K2SbO3F (space group I4mm) by SevenNet-0 (machine-learned potential) → atomic volume 15.8 Å³/atom
Ga₄NP₂As (space group P4̄m2, tetragonal) by evGW@r2SCAN → calculated energy band gap 1.15 eV
Zn₂NI (space group P6₃/mmc, hexagonal), at 0.5 gigapascals by CHGNet 0.3.0 (machine-learned potential) → atomic volume 17.4 Å³/atom
Ag2HgPbTe4 (space group I-42m) by LDA → lowest zone-center optical phonon frequency (negative if imaginary) 26.48 1/cm